Simulation summary

With WC, we obtain for N substituting for O in CaLa2O4 (space group Fd-3m) (1 in 32) (remark: doubtful: it includes the strain energy of another functional's geometry) a ΔE_sub of 5.32 eV. Calculations on a Cd-on-Ca substitution in CaCu2Sr2 (space group No. 127) (1 of 6 replaced) with WC (remark: doubtful: it includes the strain energy of another functional's geometry) yield a ΔE_sub of -0.25 eV. With HSE06, we obtain for Ni substituting for Co in MnCo2CSn (space group P4/mmm) (1 in 12) (remark: doubtful: it includes the strain energy of another functional's geometry) a ΔE_sub of -0.43 eV. Calculations on Te substituting for Se in Zr3S5Se (space group P1) (1 in 4) with HSE06+D3(BJ) (remark: doubtful: it includes the strain energy of another functional's geometry) yield a ΔE_sub of 0.92 eV. With MACE-MPA-0 (machine-learned potential), we obtain for a Sb-on-Si substitution in copper zinc silicon sulfide (Cu2ZnSiS4) (space group No. 31) (1 of 4 replaced) a ΔE_sub of 2.17 eV. Calculations on a S-on-Te substitution in CuSc4Te (space group No. 11) (1 of 4 replaced) with r²SCAN+SOC (remark: doubtful: it includes the strain energy of another functional's geometry) yield a ΔE_sub of -0.72 eV. With rMS-RPBEl, we obtain for Pb substituting for Bi in BaPd4BiP2 (space group P4/mmm) (1 in 4) (remark: doubtful: it includes the strain energy of another functional's geometry) a ΔE_sub of 0.05 eV. With HSE06, we obtain for a Cr-on-vanadium substitution in HfO9Sr3V2 (space group No. 164) (1 of 4 replaced) a ΔE_sub of 1.56 eV.